Formula & Space group & Case & Theory & Index of refraction at λ = 633 nm with spin–orbit interaction (if hν is below the direct bandgap) & Δn at 633 nm (with SOC, for hν < direct E_g) \\
\hline
Au1 Bi1 O2 & P2_1/m & gap: HSE06, wavelength: 633, thickness: 500 & r2SCAN with spin-orbit coupling, by independent particles and with the shift to HSE06's gap, at 633 nm & 2.90 & 0.432 \\